Q: What does SCAN+rVV10 give for Co₂Se₂BrCl in P1̄, No. 2 (remark: doubtful: it includes the strain energy of another functional's geometry)?
A: The energy of mixing from CoSeBr and CoSeCl in the C2/m structure is 0.618 meV/atom.

Q: What does r2SCAN+SOC give for neutral Zn_Ag in BaAgZn₂ in R3̄m, No. 166 (32-atom cell)?
A: The density of states within about 0.4 eV of the Fermi level is 0.623 states/eV per atom.

Q: What does MACE-MPA-0 (machine-learned potential) give for TaMnGe in P6̄2m, No. 189?
A: The volume is 14.6 Å³/atom.

Task: estimate the r2SCAN result for neutral Vac_Ge (site 3 of 7) in Ge₇Si₃C₄ in Cm, No. 8 (42-atom cell).
Answer: mean outward shift of the defect site's first shell of neighbours 0.371 Å and largest shift of a host atom 0.475 Å

Q: What does HSE06 give for C_Ge (site 6 of 9) in Ge₉Si₇ in R3m, No. 160 (1 in 27)?
A: The calculated widest gap near the Fermi level is 0.651 eV and the calculated gap between filled and empty levels is 0.651 eV.

Q: What does PBEsol give for In2SbSe in C2/m?
A: The volume is 25.8 Å³/atom.

Q: What does HSE06 give for the (1 0 0) HfRuSi surface in Pnma, No. 62 (6.4 Å film)?
A: The work function is 4.66 eV.

Q: What does PET-OMat-S (machine-learned potential) give for YLu₃Cu₄C₄ in I4̄2m, No. 121?
A: The shear modulus (Hill average) is 60.22 GPa, the Young's modulus (Hill average) is 155.1 GPa, the highest zone-centre vibration of the computed cell is 838.7 cm⁻¹, the energy of mixing from YCuC and LuCuC in the P42/mmc structure is 0.534 meV/atom, the Poisson's ratio (Hill average) is 0.288 and the longitudinal speed of sound in a polycrystal is 4.931 km/s.

Task: estimate the PBEsol result for Zn_Ga in GaAl₃As₂Sb₂ in P4̄m2, No. 115 (1 in 4).
Answer: calculated widest gap near the Fermi level 0.724 eV and calculated gap between filled and empty levels 0.000 eV

Task: estimate the PBEsol+D3 result for AlGaSi₂O₆ in P31m, No. 157 (remark: doubtful: it includes the strain energy of another functional's geometry).
Answer: energy of mixing from GaSiO3 and AlSiO3 in the P-31m structure -21.12 meV/atom

Task: estimate the HSE12 result for Na4LiI5 in Immm.
Answer: calculated smallest direct gap 4.996 eV

Task: estimate the HSE06 result for Rb₂TlInO₄ in P2/m, No. 10.
Answer: calculated widest gap near the Fermi level 2.449 eV and calculated gap between filled and empty levels 2.449 eV

Q: What does DD-r2SCANH give for cubic spinel Zn₂GeO₄ in Fd3̄m, No. 227?
A: The calculated band gap is 4.18 eV.
When Zn2GeO4 (R-3) is measured, the band gap is 4.68 eV.

Q: What does PBEsol give for the (11-20) surface of NiAgCu3 in R3m (6.5 Å film)?
A: The magnetic moment is 0.06 μB/atom.

Task: estimate the PBEsol result for Sb substituting for S (2-fold site) in NaBS2 in R-3c (1 in 24).
Answer: net spin moment of the cell 1 μB and largest spin moment on one atom 0.163 μB

Q: What does rev-vdW-DF2 give for Ir₃Sn₄ in R3̄m, No. 166 (remark: doubtful: it includes the strain energy of another functional's geometry)?
A: The formation energy is 0.01 eV/atom.

Q: What does PBEsol give for the (0 0 1) PtCu₅ surface in P2/m, No. 10 (6.2 Å film)?
A: The surface energy is 1.77 J/m2.

Q: What does r2SCAN+D3(BJ) give for SbInSeTe₂ in R3m, No. 160?
A: The volume is 30.1 Å³/atom.

Task: estimate the HSE06+D3(BJ) result for a sheet of TiS2 in C2/m (4 layers) (remark: doubtful: this k-mesh is coarse for a metal).
Answer: electron affinity 5.68 eV

Q: What does HSE06 give for the (11-20) surface of KLi2LuSb2 in P-3m1 (11.5 Å film)?
A: The ionization potential is 3.89 eV.

Task: estimate the r2SCAN result for neutral Vac_Li in LiLuTe₂ in P3̄m1, No. 164 (36-atom cell, from the pure elements).
Answer: formation energy 2.29 eV

Q: What does HSE06 give for the (010) surface of PbSnSSe in Cm (18.8 Å film)?
A: The calculated band gap is 1.13 eV.

Task: estimate the r2SCAN+D3(BJ)-ATM result for InSbTe2S in Cm (remark: doubtful: the gap is so narrow that the bands may be inverted).
Answer: electron effective mass 0.27 m_e

Q: What does LDA give for neutral Vac_Ba (site 3 of 3) in Ba₄SeTe₃ in Pmmm, No. 47 (32-atom cell, from the pure elements) (remark: doubtful: it includes the strain energy of another functional's geometry)?
A: The formation energy is 6.40 eV.